According to r2SCAN, an O atom (bonded to 1 In and 3 Zn; 3.82 Å from the defect) at interstitial H (charge -1; as a hydroxyl; nearest metals Zn at 2.4 Å, Zn at 2.4 Å, In at 2.6 Å, Zn at 2.7 Å and In at 2.9 Å) in amorphous In-Zn mixed oxide with a molar In-to-Zn ratio of 1:5 (remark: such values missed their lab check; a learned potential made the glass; it may ionize in a larger cell; metals trap two of the electrons, and in HSE06 such forms are almost never as stable as charge +1) has a quadrupole coupling C_Q of ¹⁷O of -2.05 MHz and a field-gradient asymmetry η of 0.20. According to r2SCAN, an O atom (bonded to 3 In and 1 Ga; 2.97 Å from the defect) at an O vacancy (charge +2; the missing O was bonded to 2 In and 1 Ga; nearest metals Ga at 2.0 Å, In at 2.0 Å, In at 2.5 Å, In at 3.4 Å and In at 3.4 Å) in amorphous In-Ga mixed oxide with a molar In-to-Ga ratio of 2:1 (remark: such values missed their lab check; a learned potential made the glass) has a quadrupole coupling C_Q of ¹⁷O of 2.52 MHz and a field-gradient asymmetry η of 0.23. According to LAK on r2SCAN geometries, an O atom (bonded to 3 In and 1 Zn at 1.98 to 2.52 Å) in amorphous In-Zn mixed oxide with a molar In-to-Zn ratio of 2:1 (undefected host, quenched structure no. 8) (remark: such values missed their lab check; a learned potential made the glass) has a quadrupole coupling C_Q of ¹⁷O of -2.70 MHz. According to r2SCAN, an O atom (bonded to 1 In, 2 Ga and 1 Zn; 3.14 Å from the defect) at an O vacancy with one H 2.3 Å away (charge +1; as H on metal; the missing O was bonded to 1 In, 1 Ga and 2 Zn; the metals nearest to the vacant site are Ga at 2.0 Å, Zn at 2.2 Å, Zn at 2.4 Å, In at 3.0 Å and Ga at 3.1 Å) in am-InGaZnO4 (remark: such values missed their lab check; a learned potential made the glass; the sign means little, as η is near 1) has a quadrupole coupling C_Q of ¹⁷O of -2.00 MHz and a field-gradient asymmetry η of 0.97. According to r2SCAN, an O atom (bonded to 2 In and 2 Zn; 3.20 Å from the defect) at interstitial H (charge -1; as a hydroxyl; nearest metals Zn at 2.5 Å, In at 2.6 Å, In at 2.6 Å, Ga at 2.6 Å and In at 2.9 Å) in amorphous In-Ga-Zn oxide (In:Ga:Zn = 3:1:1) (remark: such values missed their lab check; a learned potential made the glass; metals trap two of the electrons, and in HSE06 such forms are almost never as stable as charge +1; includes a lasting rearrangement of the glass) has a quadrupole coupling C_Q of ¹⁷O of 2.67 MHz and a field-gradient asymmetry η of 0.52. At the LAK on r2SCAN geometries level, an O atom (bonded to 2 Ga and 1 Zn at 1.81 to 1.99 Å) in amorphous 2:1:3 indium-gallium-zinc oxide (undefected host, quenched structure no. 3) (remark: such values missed their lab check; a learned potential made the glass) shows a quadrupole coupling C_Q of ¹⁷O of 4.62 MHz. According to r2SCAN, an O atom (bonded to 3 Ga; 3.58 Å from the defect) at interstitial H (charge +1; as a hydroxyl; nearest metals Ga at 2.5 Å, Ga at 2.6 Å, Ga at 3.1 Å, Ga at 3.4 Å and Ga at 3.5 Å) in amorphous Ga-Zn mixed oxide with a molar Ga-to-Zn ratio of 5:1 (remark: such values missed their lab check; a learned potential made the glass) has a quadrupole coupling C_Q of ¹⁷O of 3.59 MHz and a field-gradient asymmetry η of 0.47. At the r2SCAN level, an O atom (bonded to 1 Ga and 2 Zn; to 1 In, 1 Ga and 2 Zn without the defect; 2.80 Å from the defect) at an O vacancy (charge 0; the missing O was bonded to 1 In and 2 Zn; nearest metals Zn at 1.9 Å, Zn at 2.0 Å, Ga at 2.7 Å, In at 2.7 Å and Zn at 3.5 Å) in amorphous 1:1:2 indium-gallium-zinc oxide (remark: such values missed their lab check; a learned potential made the glass) shows a quadrupole coupling C_Q of ¹⁷O of 3.80 MHz and a field-gradient asymmetry η of 0.66. According to LAK on r2SCAN geometries, an O atom (neighbours Zn at 1.84 Å (which has 3 O), Zn at 1.89 Å (4 O), In at 2.02 Å (5 O); 3.56 Å from the defect) at an O vacancy (charge 0; the missing O was bonded to 1 In and 3 Zn; nearest metals Zn at 1.7 Å, In at 2.4 Å, Zn at 2.4 Å, Zn at 2.7 Å and Zn at 3.0 Å) in amorphous In-Zn mixed oxide with a molar In-to-Zn ratio of 1:2 (remark: such values missed their lab check; a learned potential made the glass) has a quadrupole coupling C_Q of ¹⁷O of 3.60 MHz and a field-gradient asymmetry η of 0.78. At the r2SCAN level, an O atom (bonded to 3 In; 2.97 Å from the defect) at interstitial H (charge -1; as H on metal; nearest metals In at 1.8 Å, In at 2.7 Å, Zn at 2.9 Å, In at 2.9 Å and Zn at 3.5 Å) in amorphous In-Zn mixed oxide with a molar In-to-Zn ratio of 1:1 (remark: such values missed their lab check; a learned potential made the glass; the structure isn't a minimum in HSE06; usually not the lowest form at this charge) shows a quadrupole coupling C_Q of ¹⁷O of 4.32 MHz and a field-gradient asymmetry η of 0.77. According to HSE06 on r2SCAN geometries, an O atom (bonded to 3 In; 2.46 Å from the defect) at interstitial H (charge -1; as a hydroxyl; nearest metals In at 2.5 Å, In at 2.5 Å, In at 2.8 Å, In at 3.0 Å and In at 3.3 Å) in amorphous In-Ga oxide (In:Ga = 3:1) (remark: such values missed their lab check; a learned potential made the glass; it may ionize in a larger cell; metals trap two of the electrons, and in HSE06 such forms are almost never as stable as charge +1; includes a lasting rearrangement of the glass) has a quadrupole coupling C_Q of ¹⁷O of 6.23 MHz. At the LAK on r2SCAN geometries level, an O atom (bonded to 2 In and 2 Zn at 1.97 to 2.18 Å) in amorphous In-Zn oxide (In:Zn = 5:1) (defect-free, quenched sample 5) (remark: such values missed their lab check; a learned potential made the glass; the sign means little, as η is near 1) shows a quadrupole coupling C_Q of ¹⁷O of -1.38 MHz. At the r2SCAN level, an O atom (neighbours Ga at 1.89 Å (which has 4 O), Ga at 1.93 Å (4 O), Ga at 1.97 Å (5 O); 2.45 Å from the defect) at an O vacancy holding two H (charge 0; as two H on metals; the missing O was bonded to 3 Ga; nearest metals Ga at 1.6 Å, Ga at 2.1 Å, Ga at 2.4 Å, In at 3.3 Å and Ga at 3.4 Å) in amorphous In-Ga mixed oxide with a molar In-to-Ga ratio of 1:1 (remark: such values missed their lab check; a learned potential made the glass; includes a lasting rearrangement of the glass) shows a quadrupole coupling C_Q of ¹⁷O of 4.99 MHz and a field-gradient asymmetry η of 0.54. According to HSE06 on r2SCAN geometries, an O atom (bonded to 2 In and 2 Ga; 3.08 Å from the defect) at an O vacancy holding one H (charge +1; as H on metal; the missing O was bonded to 1 In, 1 Ga and 1 Zn; nearest metals Ga at 1.8 Å, Zn at 1.9 Å, In at 2.3 Å, Ga at 3.2 Å and Ga at 3.5 Å) in amorphous 3:2:1 indium-gallium-zinc oxide (remark: such values missed their lab check; a learned potential made the glass) has a quadrupole coupling C_Q of ¹⁷O of 2.69 MHz. At the LAK on r2SCAN geometries level, an O atom (bonded to 4 In at 2.15 to 2.28 Å) in amorphous 4:1:1 indium-gallium-zinc oxide (undefected host, quenched structure no. 6) (remark: such values missed their lab check; a learned potential made the glass) shows a quadrupole coupling C_Q of ¹⁷O of -4.14 MHz. At the r2SCAN level, an O atom (bonded to 3 Ga; 3.99 Å from the defect) at interstitial H (charge +1; as a hydroxyl; nearest metals Ga at 2.5 Å, Ga at 2.6 Å, In at 2.8 Å, Ga at 2.8 Å and In at 2.9 Å) in amorphous In-Ga mixed oxide with a molar In-to-Ga ratio of 1:5 (remark: such values missed their lab check; a learned potential made the glass) shows a quadrupole coupling C_Q of ¹⁷O of 6.64 MHz and a field-gradient asymmetry η of 0.24.